DFT results

O_i point defect near the interface of a-HfO2 on a-InGaZn4O7, 4.0 Å into the amorphous InGaZn4O7 from interface 2, bonded to 1 O at charge +2, bonded to 4 Zn at charge -2, Fermi level at the VBM of amorphous InGaZn4O7, against O2 molecules
functional: r²SCAN
remark: one site in one model; not checked against measurements
formation energy (charge 0): 0.97 eV
formation energy (charge -1): 1.86 eV
formation energy (charge -2): 2.58 eV

Zr(CH3O)(MeCp)2(CH2) adsorbed on Al-terminated D023-ZrAl3(110)
functional: optB88-vdW//rev-vdW-DF2
remark: the same calculation in rev-vdW-DF2 missed its lab check
formation energy (against Zr(s), CH4(g), H2O(g) and H2(g)): 9.08 eV